Calculated properties

formula  symmetry  system  method  remark  result
cyclo[C(CH2)CHCHCHCH] adsorbed on Sc/Si-terminated ScSi(010) (axes c < a < b)  -  -  RPBE//rev-vdW-DF2  the same calculation in rev-vdW-DF2 missed its lab check on binding energies  harmonic Gibbs free energy of adsorption at 10 Pa and 200 °C -0.73 eV; harmonic Gibbs free energy of adsorption at 10 Pa and 300 °C -0.45 eV; harmonic Gibbs free energy of adsorption at 10 Pa and 400 °C -0.19 eV
gas-phase dissociative electron attachment e⁻ + SeH(tBu) → Se(tBu)⁻ + H  -  -  CCSD(T)//ωB97X-D3(BJ)  not checked against measurements  thermochemical threshold Eth(0 K) 1.30 eV
amorphous In-Zn oxide (In:Zn = 1:3)  -  metal atom (of those within 4 Å) whose 1s level changes most at an O vacancy (charge +2)  HSE06 on r2SCAN geometries  such values missed their lab check; a learned potential made the glass; some sites include a lasting rearrangement of the glass  site-averaged magnitude of the ⁶⁷Zn NMR quadrupolar coupling C_Q (15 such Zn sites) 38.1 MHz; 15-site minimum of the magnitude of C_Q = eQV_zz/h for Zn-67 where the atom in question is Zn 15.1 MHz; max abs(C_Q) of ⁶⁷Zn over 15 sites where the atom is Zn 57.7 MHz; 1σ spread in the magnitude of C_Q(⁶⁷Zn) across 15 Zn sites 16.6 MHz; size of the quadrupole coupling C_Q of ⁶⁷Zn (mean over the 7 sites where it's bonded to 3 O) 54.3 MHz; size of the quadrupole coupling C_Q of ⁶⁷Zn (mean over the 8 sites where it's bonded to 4 O) 23.9 MHz
H2O(ads) → OH(ads) + H(ads) on the Mo(111) surface  -  -  harmonic transition-state theory on r2SCAN+rVV10//rev-vdW-DF2  the same calculation in rev-vdW-DF2 missed its lab check on barriers  log10 k_fwd (s⁻¹) at 200 °C 8.5; log10 k_fwd (s⁻¹) at 300 °C 9.2; log10 k_fwd (s⁻¹) at 400 °C 9.7; base-10 logarithm of the per-site reverse rate constant in s⁻¹ at 300 °C and unit coverages -1.5; log10 of the reactive uptake coefficient per gas-surface collision at T = 300 °C 0.0
Sb_Nb defect 4.6 Å below the Nb(110) surface  -  -  rev-vdW-DF2  this method missed its lab check on pure metals  substitution energy of Sb for Nb (Sb referenced to gas-phase SbH3 minus 3/2 H2, Nb to solid Nb) -2.30 eV
a-InGaZnO4 at a low density of 5.53 g/cm³  -  H atom (neighbours Ga at 1.56 Å (which has 3 O); nearest O at 2.28 and 2.43 Å) at interstitial H (charge -1; as H on metal; nearest metals Ga at 1.6 Å, In at 2.5 Å, In at 2.5 Å, Zn at 2.6 Å and Ga at 2.6 Å)  DFT-r2SCAN  such values missed their lab check, which had only other elements; a learned potential made the glass; usually not the lowest form at this charge  nuclear quadrupole coupling constant C_Q of ²H 0.075 MHz; EFG asymmetry parameter η 0.07
cubic cobalt monosilicide  P213, No. 198  bound O–vacancy pair, with the vacancy on the Co site,  RPBE on rescaled r2SCAN geometries  not checked against measurements  common logarithm of the vacancy content per matrix atom that puts half of the O in O–vacancy complexes at 100 °C -22.7; common logarithm of the vacancy content per matrix atom that puts half of the O in O–vacancy complexes at 400 °C -12.8; common logarithm of the vacancy content per matrix atom that puts half of the O in O–vacancy complexes at 800 °C -8.3
amorphous HfO2 film surface carrying 6.7 fluorine atoms per nm²  -  reaction Hf(OCH3)2* + 2 F* → Hf vacancy + HfF2(OCH3)2(g) at a top Hf atom (originally bonded to 5 F and 1 O), 1.19 nm² slab cell  rev-vdW-DF2//r2SCAN+rVV10  not checked against measurements; one patch of a glass that a learned potential made; the surface is metastable, as it has a lower form  desorption energy of the volatile etch product 4.10 eV
polar orthorhombic (Pca21) ZrO2 with Lu on 12.5% of the cation sites and Ta on 12.5% of the cation sites  -  zero external stress, one Zr24Lu4Ta4O64 SQS supercell, one domain, index 1 for the long axis and 3 for the polar axis, pointing along P relative to fluorite  DFT-r2SCAN  not checked against measurements  33 component of the piezoelectric strain tensor d -2.1 pm/V; 31 component of the piezoelectric strain tensor d -5.8 pm/V; 32 component of the piezoelectric strain tensor d -2.5 pm/V; 15 component of the piezoelectric strain tensor d -4.6 pm/V; 24 component of the piezoelectric strain tensor d 8.8 pm/V; effective piezoelectric coefficient d33,f of a clamped film along c -4.32 pm/V
fragmentation Ta(HCl)NCl2(a) → TaNCl2(a) + HCl(a) on (10-11)-oriented ε-TaN with nitrogen termination  -  -  r2SCAN+rVV10//rev-vdW-DF2  the same calculation in rev-vdW-DF2 missed its lab check; freeing the products takes more than this barrier; no saddle was found on the path; a reactant or product has no intact minimum  maximum energy along the proposed reaction path, relative to the adsorbed reactant 0.00 eV
2×1-reconstructed clean Ge(001) surface at −1.5% biaxial in-plane strain  -  reaction SiHCl3(g) → SiHCl2* + Cl* (dissociative adsorption; the two halves go to the two atoms of one dimer) at whichever two nearby dimer atoms give the lowest path (bare Ge and bare Ge), in-plane supercell area 2.48 nm²  rev-vdW-DF2//r2SCAN+rVV10  r2SCAN+rVV10 missed its lab check on barriers  ΔE‡ (from the adsorbed state) 0.41 eV; ETS − E(separated reactants) 0.07 eV; energy barrier of the reverse step 1.41 eV; Ea,overall (largest energy increase from any state to a later one) 0.41 eV
step-free, uncovered Ru2Al3(110) surface (Os2Al3 prototype)  -  cell cross-section parallel to the surface: 155 Å²  DFT-r2SCAN  -  top-layer relaxation (negative inward) -0.5 %
CoSi2(111) without adsorbates, its outer trilayer consisting of one Co plane between two Si planes  -  Zr atom (in Cl3Zr; bonded to 3 Cl, and to 4 Si and 3 Co of the surface) of reacted ZrCl4 (split into Cl3Zr (on Co and Si) and Cl (on Co and Si)), θ = 0.91 nm⁻²  r2SCAN+rVV10  other products may be lower  height h above the top non-H atom of the adsorbate-free slab 1.6 Å
hexagonal YPd2Al  P63/mmc, No. 194  r2SCAN lattice parameters and atomic positions  r2SCAN with spin–orbit coupling + Boltzmann transport with a constant mean free path  not checked against measurements  transverse ordinary magnetoresistance Δρ/ρ0 (three-axis mean, B × mean free path = 100 T·nm) 3.1 %; transverse ordinary magnetoresistance Δρ/ρ0 (three-axis mean, B × mean free path = 1000 T·nm) 63 %; orbital contribution to the longitudinal magnetoresistance at Bλ = 100 T nm, averaged over x, y and z 1.0 %; orbital contribution to the longitudinal magnetoresistance at Bλ = 1000 T nm, averaged over x, y and z 14 %
pair of neutral Y and Ba atoms in vacuum  -  lowest potential curve found, separated-atom asymptote set to zero  scalar-relativistic MP2  not checked against measurements; less sure, as one determinant describes the pair poorly  V(r = 2.2 Å) 3.608 eV; V(r = 2.4 Å) 1.835 eV
elementary step cyclo[CCHCH(O)CH2CH2CH]* + O* -> cyclo[CCCH2CH2CH(O)CH]* + OH* on the Ru(0001) surface  -  -  RPBE//rev-vdW-DF2  -  activation energy Ea (reference: reactants adsorbed separately) 1.53 eV